Calculated properties

At the r²SCAN level, ZnBe<sub>15</sub>Se<sub>16</sub> (space group C2/m) shows a volumetric mass density of 4.69 g/cm^3, a decomposition energy (negative if stable) of 536 meV/atom and an E<sub>coh</sub> of 3.49 eV atom⁻¹.
At the r²SCAN level, Co<sub>5</sub>Ir (space group R3m) shows a net magnetic moment μ of 0.00 μB/atom.
At the r²SCAN+rVV10 level, NaY2O2 (space group I4/mmm) shows a heat of formation of -2.47 eV atom⁻¹.
According to r²SCAN, the La<sub>3</sub>Ta<sub>3</sub>N<sub>8</sub>(100) surface (space group P2<sub>1</sub>/c) has a surface energy of 1.40 J/m².